{"compound": "Si5C3", "space_group": "P-43m", "system": "+3% biaxial strain in the (001) plane, other dimensions held", "method": "non-SCC DFTB (tight binding)", "remark": "without LO-TO splitting", "highest zone-center phonon frequency [cm-1]": 723}
{"compound": "Mg5ZnS6", "space_group": "C2/m", "method": "GGA-PBEsol", "remark": "without LO-TO splitting", "highest zone-center phonon frequency [cm-1]": 380}
{"compound": "NbMoN2", "space_group": "P-3m1", "method": "r²SCAN", "remark": "without LO-TO splitting", "highest zone-center phonon frequency [cm-1]": 575}
{"compound": "rhombohedral elemental bismuth", "space_group": "R-3m", "system": "biaxial ε_∥ = -0.5%, (0001) plane", "method": "vdW-DF", "remark": "without LO-TO splitting", "highest zone-center phonon frequency [cm-1]": 113, "experiment": "unstrained Bi (rhombohedral, R-3m): highest zone-centre phonon = 100 cm⁻¹ (inelastic neutron scattering)"}